Q: What does a mean-field microkinetic model on optB88-vdW//rev-vdW-DF2 (worse than guessing on published processes) give for IrSi growth on Si-terminated IrSi(011) (unit cell with b < a < c) by thermal ALD with Ir(CH2CHCH2)3, SiHCl3 and H2 dosed in that order (doses: 10 Pa for 2 s then 100 Pa for 10 s then 100 Pa for 10 s, with 5 s purges) (remark: this model missed its lab check; growth from the precursor alone may be false; the model has no sink for the precursor's carbon, so any that stays limits growth; no growth of IrSi, with solid C favoured; that may be false, as this functional puts deposition too far uphill)?
A: The net number of Ir atoms deposited per unit area per cycle at 100 °C is 0.00 atoms/nm² and the net number of Si atoms deposited per unit area per cycle at 100 °C is 0.00 atoms/nm².

Task: estimate the a mean-field microkinetic model on rev-vdW-DF2 (worse than guessing on published processes) result for thermally activated ALD of Ir on the (111) face of iridium by dosing Ir(MeCp)(1,3-cyclohexadiene), then O3 and finally H2 in each cycle (doses: 10 Pa for 2 s then 100 Pa for 10 s then 100 Pa for 10 s, with 5 s purges, chd: 1,3-cyclohexadiene) (remark: this model missed its lab check; the model has no sink for the precursor's carbon, so any that stays limits growth; self-limited growth).
Answer: net number of Ir atoms deposited per unit area per cycle at 100 °C 0.47 atoms/nm², net number of Ir atoms deposited per unit area per cycle at 200 °C 1.6 atoms/nm² and net number of Ir atoms deposited per unit area per cycle at 300 °C 1.7 atoms/nm²